{"formula": "LaRh₂(110) [Fd3̄m] on a NbRuSb(110) [F4̄3m] substrate", "xc": "r2SCAN+rVV10", "minimum interfacial distance [Å]": 2.48, "interface dipole barrier [eV]": -0.30}
{"formula": "Hf2Si on InGaAs2(001)", "xc": "DFT (r2SCAN)", "interface energy per unit area [J/m2]": 0.25}
{"formula": "Hf₃Te₂(001) [I4/mmm] on a La₂Zr₂O₇(110) [Fd3̄m] substrate", "xc": "r2SCAN+rVV10", "minimum interfacial distance [Å]": 3.36, "interface dipole barrier [eV]": -0.09}
{"formula": "Cu2WS4 on MoTe2", "xc": "HSE06 with r2SCAN's spin-orbit shift", "calculated band gap Eg of MoTe₂ [eV]": 1.367, "calculated band gap Eg of Cu₂WS₄ [eV]": 2.485}
{"formula": "ZnS(100) [F4̄3m]/Cu₂WS₄(001) [I4̄2m] heterojunction", "xc": "r2SCAN+rVV10 with HSE06 band edges", "barrier height for holes going from ZnS to Cu₂WS₄ [eV]": 1.04, "barrier height for electrons going from Cu₂WS₄ to ZnS [eV]": 2.15}
{"formula": "β-(Al₀.₆₂₅Ga₀.₃₇₅)₂O₃/β-Al₀.₇₅In₀.₂₅GaO₃, strained to β-Ga₂O₃ (010)", "xc": "a dielectric-dependent hybrid + spin-orbit coupling", "remark": "this method failed a lab check: barrier for holes", "barrier height for holes going from β-(Al0.625Ga0.375)2O3 to β-Al0.75In0.25GaO3 [eV]": -0.054}
{"formula": "Cmcm Nb2B3(010) on Pnma SrZnO2(101)", "xc": "r2SCAN+rVV10", "remark": "this method failed a lab check: work of separation", "work of interfacial separation [J/m2]": 2.54}
{"formula": "Ba₃MgNb₂O₉(0001) [P3̄m1]/MoSe₂(0001) [P6₃/mmc] heterojunction", "xc": "r2SCAN+rVV10 with HSE06 band edges", "barrier height for holes going from Ba₃MgNb₂O₉ to MoSe₂ [eV]": 0.15, "barrier height for electrons going from MoSe₂ to Ba₃MgNb₂O₉ [eV]": 3.01}
{"formula": "β-Al₀.₇₅In₀.₅Ga₀.₇₅O₃/β-Al₀.₅In₀.₂₅Ga₁.₂₅O₃, strained to β-Al₀.₅In₀.₂₅Ga₁.₂₅O₃ (010)", "xc": "a dielectric-dependent hybrid + spin-orbit coupling", "barrier height for electrons going from β-Al₀.₇₅In₀.₅Ga₀.₇₅O₃ to β-Al₀.₅In₀.₂₅Ga₁.₂₅O₃ [eV]": 0.232, "calculated band gap Eg of β-Al₀.₇₅In₀.₅Ga₀.₇₅O₃ [eV]": 4.963, "calculated band gap Eg of β-Al₀.₅In₀.₂₅Ga₁.₂₅O₃ [eV]": 5.135}
{"formula": "R-3m KLaTe2(10-11) on P42/mnm MnO2(100)", "xc": "r2SCAN+rVV10 with HSE06 band edges", "barrier height for holes going from KLaTe₂ to MnO₂ [eV]": 0.94, "barrier height for electrons going from MnO₂ to KLaTe₂ [eV]": 1.13}
{"formula": "crystalline Pd3W on amorphous HfSiO4 with 4.5 O/nm² between them", "xc": "r2SCAN with HSE06 band edges", "remark": "a learned potential made the glass; doubtful", "hole injection barrier [eV]": 3.229}
{"formula": "Mo3Si on Si(110), with segregated In", "xc": "DFT (r2SCAN)", "interface energy per unit area [J/m2]": 1.30}
{"formula": "CaZrO₃/La₀.₅Y₀.₅InO₃, strained to La₀.₅Y₀.₅InO₃ (001)", "xc": "a dielectric-dependent hybrid + spin-orbit coupling", "barrier height for holes going from CaZrO₃ to La₀.₅Y₀.₅InO₃ [eV]": -0.590, "calculated band gap Eg of CaZrO₃ [eV]": 6.052, "calculated band gap Eg of La₀.₅Y₀.₅InO₃ [eV]": 4.759}
{"formula": "Ba₂ZrO₄(001) [I4/mmm] on a ZnIn₂Te₄(100) [I4̄] substrate", "xc": "r2SCAN+rVV10", "work of interfacial separation [J/m2]": 0.35, "minimum interfacial distance [Å]": 2.15, "interface dipole barrier [eV]": -2.28}
{"formula": "F_i at the SiO₂/Si(110) interface (graded interface model)", "case": "1.59×10¹⁴ per cm²", "xc": "DFT (r2SCAN)", "remark": "another sort of site lies lower; a nearly equal site gives another shift; energies inside the insulator are largely the cost of charging the slab; an idealized interface; this method failed its lab check", "ΔE (main interface site → interstitial site in Si interior) [eV]": 1.70, "E(X_O, interface) − E(X, main interface site) [eV]": -0.44, "energy of the interstitial configuration at the interface, measured from the primary interface site [eV]": 0.00, "ΔE (main interface site → interstitial site in bulk SiO₂) [eV]": 2.89, "relative energy (O site in bulk-like SiO₂ vs. main interface site) [eV]": 1.23}
{"formula": "TiSb₂(110) [I4/mcm] on BaCu₂O₂(100) [I4₁/amd]", "xc": "r2SCAN+rVV10 with HSE06 band edges", "remark": "this method failed a lab check: a barrier's change between two metals on one substrate", "electron injection barrier [eV]": 0.60, "hole injection barrier [eV]": 1.99}